{"compound": "Sc6CoTe2", "space_group": "P-62m", "method": "DFT-r2SCAN", "maximum spin moment within an atomic sphere [Bohr magnetons]": 1.12}
{"compound": "MoCr3Rh4", "space_group": "I4/mmm", "method": "DFT-r2SCAN", "maximum spin moment within an atomic sphere [Bohr magnetons]": 2.94}